DFT results

Q: What does r2SCAN meta-GGA give for an O atom (bonded to 2 Ga and 1 Zn at 1.84 to 1.97 Å) in amorphous-phase InGaZnO4 (no defects, quench #2) (remark: such values missed their lab check; a learned potential made the glass)?
A: The quadrupole coupling C_Q of ¹⁷O is -4.85 MHz and the field-gradient asymmetry η is 0.80.